compound & system & method & remark & log₁₀(k/s⁻¹) of the lowest-barrier N2 migration hop at 100 °C, q = 0 & log₁₀(k/s⁻¹) of the lowest-barrier N2 migration hop at 250 °C, q = 0 & log₁₀(k/s⁻¹) of the lowest-barrier N2 migration hop at 400 °C, q = 0 \\
\hline
interstitial N2 molecule in InGaZnO4 (amorphous) & averaged over void-adjacent sites & HISS + transition-state theory with r2SCAN prefactors & a learned potential made the glass; not checked against measurements; a lower hop is often missed; one hop doesn't show how mobile it is & -11.5 & -4.7 & -1.0 \\